According to binary-encounter-Bethe (BEB) theory on Hartree-Fock orbitals with an ωB97M-V threshold, gaseous ZnMe(OAc) (name: (acetato)(methyl)zinc) (remark: not checked against measurements) has a total electron ionization cross section at 12 eV of 0.205 Å², a total electron ionization cross section at 15 eV of 0.935 Å², a total electron ionization cross section at 20 eV of 3.20 Å², a total electron ionization cross section at 30 eV of 7.04 Å², a total electron ionization cross section at 50 eV of 10.7 Å² and a total electron ionization cross section at 70 eV of 11.9 Å².
At the binary-encounter-Bethe (BEB) theory on Hartree-Fock orbitals with an ωB97M-V threshold level, gaseous TeF3 (name: tellurium trifluoride) (remark: not checked against measurements) shows a total electron ionization cross section at 12 eV of 0.0784 Å², a total electron ionization cross section at 15 eV of 0.300 Å², a total electron ionization cross section at 20 eV of 1.05 Å², a total electron ionization cross section at 30 eV of 3.05 Å², a total electron ionization cross section at 50 eV of 5.17 Å² and a total electron ionization cross section at 70 eV of 6.03 Å².
According to binary-encounter-Bethe (BEB) theory on Hartree-Fock orbitals with an ωB97M-V threshold, gaseous SiHCl2I (name: dichloroiodosilane) (remark: not checked against measurements) has a total electron ionization cross section at 12 eV of 0.785 Å², a total electron ionization cross section at 15 eV of 2.61 Å², a total electron ionization cross section at 20 eV of 6.21 Å², a total electron ionization cross section at 30 eV of 10.7 Å², a total electron ionization cross section at 50 eV of 13.9 Å² and a total electron ionization cross section at 70 eV of 14.1 Å².
At the binary-encounter-Bethe (BEB) theory on Hartree-Fock orbitals with an ωB97M-V threshold level, gaseous AsH3 (name: arsine) (remark: not checked against measurements) shows a total electron ionization cross section at 12 eV of 0.297 Å², a total electron ionization cross section at 15 eV of 1.10 Å², a total electron ionization cross section at 20 eV of 2.54 Å², a total electron ionization cross section at 30 eV of 4.22 Å², a total electron ionization cross section at 50 eV of 5.22 Å² and a total electron ionization cross section at 70 eV of 5.19 Å².
At the binary-encounter-Bethe (BEB) theory on Hartree-Fock orbitals with an ωB97M-V threshold level, gaseous Si(OH)3(OMe) (name: trihydroxy(methoxy)silane) (remark: not checked against measurements) shows a total electron ionization cross section at 12 eV of 0.0840 Å², a total electron ionization cross section at 15 eV of 0.523 Å², a total electron ionization cross section at 20 eV of 2.44 Å², a total electron ionization cross section at 30 eV of 6.17 Å², a total electron ionization cross section at 50 eV of 9.87 Å² and a total electron ionization cross section at 70 eV of 11.2 Å².
At the binary-encounter-Bethe (BEB) theory on Hartree-Fock orbitals with an ωB97M-V threshold level, gaseous Ga(O2CH)3 (name: tris(formato)gallium) (remark: not checked against measurements) shows a total electron ionization cross section at 12 eV of 0.0455 Å², a total electron ionization cross section at 15 eV of 0.700 Å², a total electron ionization cross section at 20 eV of 2.82 Å², a total electron ionization cross section at 30 eV of 7.46 Å², a total electron ionization cross section at 50 eV of 12.4 Å² and a total electron ionization cross section at 70 eV of 14.4 Å².
According to binary-encounter-Bethe (BEB) theory on Hartree-Fock orbitals with an ωB97M-V threshold, gaseous NbF5(PH3) (name: pentafluoro(phosphine)niobium) (remark: not checked against measurements; Hartree-Fock's electronic state may differ from DFT's) has a total electron ionization cross section at 12 eV of 0.0163 Å², a total electron ionization cross section at 15 eV of 0.312 Å², a total electron ionization cross section at 20 eV of 1.58 Å², a total electron ionization cross section at 30 eV of 5.36 Å², a total electron ionization cross section at 50 eV of 9.27 Å² and a total electron ionization cross section at 70 eV of 10.9 Å².
According to binary-encounter-Bethe (BEB) theory on Hartree-Fock orbitals with an ωB97M-V threshold, gaseous Ta(iPr)F4 (name: tetrafluoro(isopropyl)tantalum) (remark: not checked against measurements; Hartree-Fock's electronic state may differ from DFT's) has a total electron ionization cross section at 12 eV of 0.168 Å², a total electron ionization cross section at 15 eV of 0.618 Å², a total electron ionization cross section at 20 eV of 2.60 Å², a total electron ionization cross section at 30 eV of 7.25 Å², a total electron ionization cross section at 50 eV of 11.9 Å² and a total electron ionization cross section at 70 eV of 13.7 Å².
At the binary-encounter-Bethe (BEB) theory on Hartree-Fock orbitals with an ωB97M-V threshold level, gaseous GaCl3(NMe3) (name: trichloro(trimethylamine)gallium) (remark: not checked against measurements) shows a total electron ionization cross section at 12 eV of 0.156 Å², a total electron ionization cross section at 15 eV of 2.18 Å², a total electron ionization cross section at 20 eV of 6.82 Å², a total electron ionization cross section at 30 eV of 13.8 Å², a total electron ionization cross section at 50 eV of 19.8 Å² and a total electron ionization cross section at 70 eV of 21.1 Å².
According to binary-encounter-Bethe (BEB) theory on Hartree-Fock orbitals with an ωB97M-V threshold, gaseous PFCl2 (name: dichlorofluorophosphine) (remark: not checked against measurements) has a total electron ionization cross section at 12 eV of 0.147 Å², a total electron ionization cross section at 15 eV of 0.909 Å², a total electron ionization cross section at 20 eV of 2.94 Å², a total electron ionization cross section at 30 eV of 6.05 Å², a total electron ionization cross section at 50 eV of 8.77 Å² and a total electron ionization cross section at 70 eV of 9.44 Å².
According to binary-encounter-Bethe (BEB) theory on Hartree-Fock orbitals with an ωB97M-V threshold, gaseous InF2I (name: difluoroiodoindium) (remark: not checked against measurements) has a total electron ionization cross section at 12 eV of 0.336 Å², a total electron ionization cross section at 15 eV of 1.42 Å², a total electron ionization cross section at 20 eV of 3.39 Å², a total electron ionization cross section at 30 eV of 6.19 Å², a total electron ionization cross section at 50 eV of 8.76 Å² and a total electron ionization cross section at 70 eV of 9.49 Å².
At the binary-encounter-Bethe (BEB) theory on Hartree-Fock orbitals with an ωB97M-V threshold level, gaseous NFCl2 (name: dichlorofluoroamine) (remark: not checked against measurements) shows a total electron ionization cross section at 12 eV of 0.0757 Å², a total electron ionization cross section at 15 eV of 0.652 Å², a total electron ionization cross section at 20 eV of 2.21 Å², a total electron ionization cross section at 30 eV of 4.85 Å², a total electron ionization cross section at 50 eV of 7.37 Å² and a total electron ionization cross section at 70 eV of 8.13 Å².
According to binary-encounter-Bethe (BEB) theory on Hartree-Fock orbitals with an ωB97M-V threshold, gaseous TiF4(py) (name: tetrafluoro(pyridine)titanium) (remark: not checked against measurements; Hartree-Fock's electronic state may differ from DFT's) has a total electron ionization cross section at 12 eV of 0.217 Å², a total electron ionization cross section at 15 eV of 0.931 Å², a total electron ionization cross section at 20 eV of 3.18 Å², a total electron ionization cross section at 30 eV of 8.49 Å², a total electron ionization cross section at 50 eV of 14.0 Å² and a total electron ionization cross section at 70 eV of 16.1 Å².
According to binary-encounter-Bethe (BEB) theory on Hartree-Fock orbitals with an ωB97M-V threshold, gaseous Sb(OH)3 (name: trihydroxoantimony) (remark: not checked against measurements) has a total electron ionization cross section at 12 eV of 0.188 Å², a total electron ionization cross section at 15 eV of 0.752 Å², a total electron ionization cross section at 20 eV of 2.44 Å², a total electron ionization cross section at 30 eV of 5.24 Å², a total electron ionization cross section at 50 eV of 7.80 Å² and a total electron ionization cross section at 70 eV of 8.61 Å².
According to binary-encounter-Bethe (BEB) theory on Hartree-Fock orbitals with an ωB97M-V threshold, gaseous SiEtCl3 (name: trichloro(ethyl)silane) (remark: not checked against measurements) has a total electron ionization cross section at 12 eV of 0.0964 Å², a total electron ionization cross section at 15 eV of 1.37 Å², a total electron ionization cross section at 20 eV of 5.31 Å², a total electron ionization cross section at 30 eV of 11.0 Å², a total electron ionization cross section at 50 eV of 15.7 Å² and a total electron ionization cross section at 70 eV of 16.7 Å².
At the binary-encounter-Bethe (BEB) theory on Hartree-Fock orbitals with an ωB97M-V threshold level, gaseous GeHBr3 (name: tribromogermane) (remark: not checked against measurements) shows a total electron ionization cross section at 12 eV of 0.270 Å², a total electron ionization cross section at 15 eV of 2.52 Å², a total electron ionization cross section at 20 eV of 6.48 Å², a total electron ionization cross section at 30 eV of 11.2 Å², a total electron ionization cross section at 50 eV of 14.4 Å² and a total electron ionization cross section at 70 eV of 14.7 Å².
According to binary-encounter-Bethe (BEB) theory on Hartree-Fock orbitals with an ωB97M-V threshold, gaseous MnO(OH)2 (name: dihydroxooxomanganese) (remark: not checked against measurements; its ionization threshold is unsure; Hartree-Fock's electronic state may differ from DFT's) has a total electron ionization cross section at 12 eV of 0.0569 Å², a total electron ionization cross section at 15 eV of 0.372 Å², a total electron ionization cross section at 20 eV of 1.57 Å², a total electron ionization cross section at 30 eV of 3.82 Å², a total electron ionization cross section at 50 eV of 6.13 Å² and a total electron ionization cross section at 70 eV of 7.03 Å².
According to binary-encounter-Bethe (BEB) theory on Hartree-Fock orbitals with an ωB97M-V threshold, gaseous BMe2Et (name: ethyldimethylborane) (remark: not checked against measurements) has a total electron ionization cross section at 12 eV of 0.213 Å², a total electron ionization cross section at 15 eV of 1.18 Å², a total electron ionization cross section at 20 eV of 4.32 Å², a total electron ionization cross section at 30 eV of 8.88 Å², a total electron ionization cross section at 50 eV of 12.7 Å² and a total electron ionization cross section at 70 eV of 13.4 Å².
According to binary-encounter-Bethe (BEB) theory on Hartree-Fock orbitals with an ωB97M-V threshold, gaseous ReF4 (name: rhenium tetrafluoride) (remark: not checked against measurements; Hartree-Fock's electronic state may differ from DFT's) has a total electron ionization cross section at 12 eV of 0.0530 Å², a total electron ionization cross section at 15 eV of 0.232 Å², a total electron ionization cross section at 20 eV of 0.872 Å², a total electron ionization cross section at 30 eV of 3.21 Å², a total electron ionization cross section at 50 eV of 5.81 Å² and a total electron ionization cross section at 70 eV of 6.96 Å².
According to binary-encounter-Bethe (BEB) theory on Hartree-Fock orbitals with an ωB97M-V threshold, gaseous CrOBr3 (name: tribromooxochromium) (remark: not checked against measurements; its ionization threshold is unsure; Hartree-Fock's electronic state may differ from DFT's) has a total electron ionization cross section at 12 eV of 0.250 Å², a total electron ionization cross section at 15 eV of 2.23 Å², a total electron ionization cross section at 20 eV of 5.84 Å², a total electron ionization cross section at 30 eV of 10.4 Å², a total electron ionization cross section at 50 eV of 14.0 Å² and a total electron ionization cross section at 70 eV of 14.7 Å².
At the binary-encounter-Bethe (BEB) theory on Hartree-Fock orbitals with an ωB97M-V threshold level, gaseous SiH3(nBu) (name: butylsilane) (remark: not checked against measurements) shows a total electron ionization cross section at 12 eV of 0.183 Å², a total electron ionization cross section at 15 eV of 1.51 Å², a total electron ionization cross section at 20 eV of 4.95 Å², a total electron ionization cross section at 30 eV of 10.1 Å², a total electron ionization cross section at 50 eV of 14.1 Å² and a total electron ionization cross section at 70 eV of 14.9 Å².
According to binary-encounter-Bethe (BEB) theory on Hartree-Fock orbitals with an ωB97M-V threshold, gaseous SiN (name: silicon mononitride) (remark: not checked against measurements) has a total electron ionization cross section at 12 eV of 0.278 Å², a total electron ionization cross section at 15 eV of 0.955 Å², a total electron ionization cross section at 20 eV of 2.18 Å², a total electron ionization cross section at 30 eV of 3.66 Å², a total electron ionization cross section at 50 eV of 4.69 Å² and a total electron ionization cross section at 70 eV of 4.82 Å².
According to binary-encounter-Bethe (BEB) theory on Hartree-Fock orbitals with an ωB97M-V threshold, gaseous HfCl2(OMe)2 (name: dichlorodimethoxohafnium) (remark: not checked against measurements; Hartree-Fock's electronic state may differ from DFT's) has a total electron ionization cross section at 12 eV of 0.291 Å², a total electron ionization cross section at 15 eV of 2.01 Å², a total electron ionization cross section at 20 eV of 5.88 Å², a total electron ionization cross section at 30 eV of 11.7 Å², a total electron ionization cross section at 50 eV of 16.7 Å² and a total electron ionization cross section at 70 eV of 18.0 Å².
According to binary-encounter-Bethe (BEB) theory on Hartree-Fock orbitals with an ωB97M-V threshold, gaseous c-C4F7 (name: heptafluorocyclobutyl radical) (remark: not checked against measurements) has a total electron ionization cross section at 12 eV of 0.0530 Å², a total electron ionization cross section at 15 eV of 0.204 Å², a total electron ionization cross section at 20 eV of 0.812 Å², a total electron ionization cross section at 30 eV of 3.91 Å², a total electron ionization cross section at 50 eV of 8.19 Å² and a total electron ionization cross section at 70 eV of 10.2 Å².